Computed values

Task: estimate the r2SCAN meta-GGA result for Zn interstitial at the perfect screw (0°) dislocation in Si in #227 (Burgers vector 1/2⟨110⟩, line along ⟨110⟩, core structure: glide set, reconstructed with a double period, one defect per 15.4 Å of line) (remark: this method missed its lab check; the clean core has a lower form, which was corrected for).
Answer: E$_{b}$ to the dislocation (E$_{b}$ > 0 attractive), E$_{F}$ − E$_{VBM}$ = 0.21 eV 1.16 eV and E$_{b}$ to the dislocation (E$_{b}$ > 0 attractive), E$_{F}$ − E$_{VBM}$ = 0.57 eV 1.35 eV

Q: What does r2SCAN meta-GGA give for O substituting for S at the S core of a 30° Shockley partial in ZnS in #216 (Burgers vector 1/6⟨112⟩, line along ⟨110⟩, glide plane (111), core structure: glide set, unreconstructed, one defect per 15.2 Å of line) (remark: this method missed its lab check in Si)?
A: The defect–dislocation binding energy for q = 0, positive for attraction is 0.73 eV.